Computed values

crystal & symmetry & case & theory & remark & result & experiment \\
\hline
ilmenite NaNbO3 & - & - & HSE06 & - & computed electronic band gap 5.66 eV & NaNbO3 (Pbcm): band gap 3.4 eV (photoconductivity) \\
PbSc2Te4 & C2/m & (100) surface & r2SCAN+rVV10 & - & VBM depth below vacuum 4.29 eV & - \\
TmNiGe & Pnma, #62 & - & r2SCAN, for the best-conducting or the mean polarisation & above a zero of ε1 at 1.29 eV that is too damped to count & lowest plasmon energy ħω_p (highest-conductivity or averaged polarization) 16.45 eV & - \\
Sr2Sc2Ge2O & I4/mmm, #139 & - & r2SCAN & - & bulk modulus B_0 62 GPa & - \\
La3ZnSi3 & Imm2 & - & r2SCAN, from the optical spectrum & - & Drude plasma energy ħω_p 1.81 eV & - \\
LaLuPt & P4/nmm, #129 & - & r2SCAN+D4 & - & net magnetization 0.00 μB/atom & - \\
PrPt8P2 & C2/m, #12 & (20-1) surface & r2SCAN & - & E_surf 1.33 J/m2 & - \\
CuGaSeS & Cc, #9 & - & r2SCAN+rVV10 & - & bulk modulus B_0 81 GPa & - \\
RuBe2 & P63/mmc & - & r2SCAN & the magnetic order is undecided & site magnetic moment (max.) 0.35 Bohr magnetons; magnetic polarization J 0.14 T; abs((N_↑ − N_↓)/(N_↑ + N_↓)) at E_F 17 %; energy of the lowest non-ferromagnetic order relative to the ferromagnetic state 2 meV per magnetic atom & - \\
ordered Ta0.5Nb0.5O2 & P21, #4 & - & r2SCAN & - & density ρ 8.00 g/cm^3; energy above the convex hull of competing phases 47 meV/atom; atomization energy per atom 7.13 eV atom⁻¹ & - \\
La2SnS5 & Pbam, #55 & - & r2SCAN+rVV10 & - & G 40 GPa; modulus of elasticity 104 GPa & - \\
Sc8CoCu2 & C2/m, #12 & - & r2SCAN, for the best-conducting or the mean polarisation & above a zero of ε1 at 0.13 eV that is too damped to count & lowest plasmon energy ħω_p (highest-conductivity or averaged polarization) 13.22 eV & - \\
Ag2TeSe2 & C2/m, #12 & - & r2SCAN+rVV10 & - & cell volume per atom 24.0 Å3/atom & - \\
MgCr2Te4 & Fd-3m, #227 & - & r2SCAN & - & bulk modulus B_0 52 GPa & - \\
Y3InTe2 & Immm, #71 & - & r2SCAN & - & cell volume per atom 29.7 Å3/atom & - \\
ScZr4N4 & C2/m, #12 & (001) surface & r2SCAN & - & E_surf 2.01 J/m2 & - \\
Hf2Sb3Te & Pnnm, #58 & - & r2SCAN+rVV10 & - & spectral width of the hyperbolic region 0.00 eV; C* (CIE L*C*h) 1; lightness L* 75; CIELAB a* 1; yellowness (b*) -1; smallest principal plasma frequency ħω_p 1.67 eV & - \\
Sc2IrGa & Fm-3m, #225 & - & phonons alone in r2SCAN, at 300 K & - & r2SCAN electron mean free path at 300 K 5.3 nm & - \\
ScAlGe & Cmcm, #63 & - & r2SCAN with the coupling to phonons & - & linear specific heat coefficient γ_el (r2SCAN, incl. any SOC correction) 3.03 mJ/(mol K²) & - \\
Sc4O5 & I4/m, #87 & - & Meep, on r2SCAN & - & WGP ER (λ = 365 nm) 1.1 dB; WGP transmittance at 365 nm 81 % & - \\
Hf5Sn3 & P63/mcm, #193 & (10-12) surface & r2SCAN & - & E_vac − E_F 4.13 eV & - \\
SrZr(BO3)2 & R-3, #148 & - & r2SCAN+rVV10 & - & density ρ 4.06 g/cm^3; energy above the convex hull of competing phases 6 meV/atom; atomization energy per atom 6.94 eV atom⁻¹ & - \\
Cu2GeSeS2 & Cc, #9 & - & r2SCAN+rVV10 & - & cell volume per atom 19.1 Å3/atom & - \\
ordered CuAlSe0.5S1.5 & C2, #5 & - & HSE06 & - & κ_lat (a axis, 300 K, HSE06 BTE) 5.76 W m-1 K-1; κ_L along b at 300 K (BTE, HSE06) 5.24 W m-1 K-1; component of the lattice thermal conductivity tensor along c at 300 K (DFT-HSE06, BTE) 5.75 W m-1 K-1; Λ at κ_cum/κ_L = 0.5 (HSE06 phonon BTE, 300 K) 195.8 nm; directionally averaged lattice thermal conductivity κ_L of the isotopically pure crystal at 300 K from the HSE06 phonon BTE 5.58 W m-1 K-1; relative weight of the four-phonon channel in the scattering of phonons that carry heat, from HSE06-based Boltzmann transport at 300 K 13.4 % & - \\
pyrochlore Nd2Ti2O7 & - & - & r2SCAN & - & density ρ 5.99 g/cm^3; energy above the convex hull of competing phases 45 meV/atom & Nd2Ti2O7 (P21/m): density 5850 kg/m³ \\
AgAu7 & Fm-3m, #225 & - & r2SCAN & - & G 14 GPa; modulus of elasticity 40 GPa & - \\
ferrielectric CuInP2S6 & - & - & r2SCAN+rVV10 & - & density ρ 3.41 g/cm^3; energy above the convex hull of competing phases 1 meV/atom; atomization energy per atom 3.69 eV atom⁻¹ & - \\
Zn3BeS4 & P-43m, #215 & - & r2SCAN & - & bulk modulus B_0 83 GPa & - \\
zinc-blende GeC & - & - & HSE06 & - & computed minimum direct energy gap 4.54 eV & - \\
Mg5Ga2 & Ibam, #72 & - & r2SCAN & - & density ρ 3.07 g/cm^3; energy above the convex hull of competing phases -10 meV/atom; atomization energy per atom 2.18 eV atom⁻¹; density of states at the Fermi level 0.35 per eV per atom & - \\
PbPd3O6 & Cmmm, #65 & - & r2SCAN & the magnetic order is undecided & net magnetization 0.06 μB/atom & - \\
Mn(BF4)F & C2/c, #15 & (001) surface & r2SCAN+U & - & E_surf 0.30 J/m2 & - \\